DFT results

At the r2SCAN+U+rVV10 level, orthorhombic La₂CoO₄ shows a ρ of 6.91 g/cc and a formation energy ΔEcp relative to the most competing phases of 5 meV/atom.

At the DFT (PBE) level, orthorhombic potassium aurate [Cmcm, orthorhombic] shows a ρ of 5.17 g/cc, a formation energy ΔEcp relative to the most competing phases of 35 meV/atom and a cohesive energy Ec of 3.33 eV/atom. As measured, KAuO2 (Pmmm) has a density of 7.06 g/cm³ (X-ray powder diffraction).

At the r2SCAN meta-GGA level, monoclinic KCrAs₂S₇ [C2, monoclinic] shows a ρ of 2.73 g/cc, a formation energy ΔEcp relative to the most competing phases of 52 meV/atom and a cohesive energy Ec of 3.31 eV/atom.

According to r2SCAN+rVV10, rock salt lead telluride [Fm-3m, cubic] has a ρ of 8.13 g/cc and a cohesive energy Ec of 3.29 eV/atom. In the lab, it shows a density of 8.15 g/cm³ (altaite, natural mineral) and a cohesive energy of 465 kJ/mol (heats of formation).

At the r2SCAN+rVV10 level, orthorhombic RbPbSb [Pnma, orthorhombic] shows a ρ of 5.97 g/cc, a formation energy ΔEcp relative to the most competing phases of -37 meV/atom and a cohesive energy Ec of 2.66 eV/atom.

According to r2SCAN meta-GGA, monoclinic red lead [C2/m, monoclinic] has a ρ of 9.32 g/cc, a formation energy ΔEcp relative to the most competing phases of 42 meV/atom and a cohesive energy Ec of 3.96 eV/atom. Experimentally, Pb3O4 (P42/mbc) has a density of 9.05 g/cm³ (powder). Experimentally, Pb3O4 (tetragonal, P42/mbc) has a cohesive energy of 3.3927 eV per atom (0 K).

At the r2SCAN meta-GGA level, monoclinic lanthanum zinc titanate [P2₁/c, monoclinic] shows a ρ of 6.54 g/cc, a formation energy ΔEcp relative to the most competing phases of -2 meV/atom and a cohesive energy Ec of 6.38 eV/atom.

At the r2SCAN meta-GGA level, Li4In [R-3m] shows a ρ of 2.56 g/cc, a formation energy ΔEcp relative to the most competing phases of 4 meV/atom, a cohesive energy Ec of 1.99 eV/atom and a DOS at EF of 0.33 per eV per atom.

According to DFT (PBE), wolframite-type magnesium tungstate [P2/c, monoclinic] (spin-unpolarized) has a ρ of 6.67 g/cc and a cohesive energy Ec of 6.17 eV/atom. Experiment gives MgWO4 (P2/c) a density of 6.89 g/cm³.

According to DFT (PBE), monoclinic AgLa₂FeO₆ [P2₁/c, monoclinic] has a ρ of 6.71 g/cc, a formation energy ΔEcp relative to the most competing phases of -24 meV/atom and a cohesive energy Ec of 5.61 eV/atom.

At the r2SCAN meta-GGA level, monoclinic CrTh₂VS₆ [P2₁/c, monoclinic] shows a ρ of 6.12 g/cc, a formation energy ΔEcp relative to the most competing phases of 5 meV/atom and a cohesive energy Ec of 5.61 eV/atom.

At the r2SCAN+U+rVV10 level, trigonal Ca₂Mn₂AsBr₅ [P-3m1, trigonal] shows a ρ of 3.92 g/cc and a formation energy ΔEcp relative to the most competing phases of -62 meV/atom.

According to r2SCAN+rVV10, hexagonal thallium cobalt trichloride [P6₃/mmc, hexagonal] has a ρ of 5.20 g/cc and a cohesive energy Ec of 3.39 eV/atom.

According to DFT (PBE), hexagonal Fe₅Si₃ [P6₃/mcm, hexagonal] has a ρ of 6.64 g/cc, a formation energy ΔEcp relative to the most competing phases of 37 meV/atom, a cohesive energy Ec of 5.16 eV/atom and a DOS at EF of 0.71 per eV per atom. In experiments on Fe5Si3 (P63/mcm), the density is 6.55 g/cm³ (hexagonal).

According to r2SCAN+U, orthorhombic lithium manganese(III) oxide [Pnma, orthorhombic] has a ρ of 4.28 g/cc and a formation energy ΔEcp relative to the most competing phases of 22 meV/atom. Experimentally, LiMnO2 (orthorhombic, Pmmn) has a density of 4.2 g/cm³.

According to r2SCAN+rVV10, triclinic SrPb₂(PF₆)F₅ [P1, triclinic] has a ρ of 5.22 g/cc, a formation energy ΔEcp relative to the most competing phases of 52 meV/atom and a cohesive energy Ec of 4.45 eV/atom.

At the r2SCAN meta-GGA level, orthorhombic Sc₂VH₆ [Immm, orthorhombic] shows a ρ of 3.35 g/cc, a formation energy ΔEcp relative to the most competing phases of 28 meV/atom, a cohesive energy Ec of 3.54 eV/atom and a DOS at EF of 0.20 per eV per atom.

At the r2SCAN meta-GGA level, orthorhombic Ni₄SnAsP₂ [Pmn2₁, orthorhombic] shows a ρ of 7.34 g/cc, a formation energy ΔEcp relative to the most competing phases of 19 meV/atom, a cohesive energy Ec of 4.33 eV/atom and a DOS at EF of 0.35 per eV per atom.

At the r2SCAN meta-GGA level, cubic SrPt [Fm-3m, cubic] shows a ρ of 8.20 g/cc, a formation energy ΔEcp relative to the most competing phases of 216 meV/atom and a cohesive energy Ec of 4.42 eV/atom.

According to r2SCAN meta-GGA, rhombohedral Tl₂Pb₇S₁₀ [R3m, rhombohedral] has a ρ of 6.94 g/cc, a formation energy ΔEcp relative to the most competing phases of 107 meV/atom, a cohesive energy Ec of 3.27 eV/atom and a DOS at EF of 0.08 per eV per atom.

According to r2SCAN meta-GGA, hexagonal YCu₂ [P6/mmm, hexagonal] has a ρ of 6.57 g/cc, a formation energy ΔEcp relative to the most competing phases of 7 meV/atom, a cohesive energy Ec of 4.21 eV/atom and a DOS at EF of 0.51 per eV per atom.

According to r2SCAN+U, triclinic CuMn₂F₆ [P-1, triclinic] has a ρ of 4.54 g/cc and a formation energy ΔEcp relative to the most competing phases of 23 meV/atom.

At the r2SCAN meta-GGA level, tetragonal TaReN [P4/nmm, tetragonal] shows a ρ of 17.48 g/cc, a cohesive energy Ec of 7.54 eV/atom and a DOS at EF of 0.386 per eV per atom.

At the r2SCAN meta-GGA level, rhombohedral ScSn₂NbO₆ [R3m, rhombohedral] shows a ρ of 5.64 g/cc, a formation energy ΔEcp relative to the most competing phases of 127 meV/atom and a cohesive energy Ec of 5.85 eV/atom.

According to r2SCAN meta-GGA, monoclinic K₃SbS₂F₄ [C2, monoclinic] has a ρ of 2.94 g/cc, a formation energy ΔEcp relative to the most competing phases of 28 meV/atom and a cohesive energy Ec of 3.61 eV/atom.

According to r2SCAN meta-GGA, Li4MgRhO6 [C2] has a ρ of 3.93 g/cc, a formation energy ΔEcp relative to the most competing phases of 5 meV/atom and a cohesive energy Ec of 4.36 eV/atom.

At the r2SCAN meta-GGA level, orthorhombic Tl₂Cu₂ZrTe₄ [C222, orthorhombic] (spin-unpolarized) shows a ρ of 6.97 g/cc and a cohesive energy Ec of 3.48 eV/atom.

According to r2SCAN meta-GGA, monoclinic Fe₂Ni₂SiP [P2₁/m, monoclinic] (spin-unpolarized) has a ρ of 7.53 g/cc, a cohesive energy Ec of 4.65 eV/atom and a DOS at EF of 0.733 per eV per atom.

According to r2SCAN+U, Li2Ni3RuO8 [P-1] has a ρ of 4.98 g/cc and a formation energy ΔEcp relative to the most competing phases of 81 meV/atom.

According to r2SCAN+U, trigonal CrWF₆ [P312, trigonal] has a ρ of 5.90 g/cc and a formation energy ΔEcp relative to the most competing phases of 14 meV/atom.

At the r2SCAN meta-GGA level, SrGeO3 [Pm-3m] shows a ρ of 6.29 g/cc, a formation energy ΔEcp relative to the most competing phases of 84 meV/atom and a cohesive energy Ec of 5.28 eV/atom. Measurements on SrGeO3 (triclinic, P-1) find a density of 4.47 g/cm³ (direct density measurement).

At the DFT (PBE) level, cubic zirconium oxysulfide shows a ρ of 4.88 g/cc, a formation energy ΔEcp relative to the most competing phases of -17 meV/atom and a cohesive energy Ec of 6.64 eV/atom. Experiment gives it a density of 4.87 g/cm³ (cubic).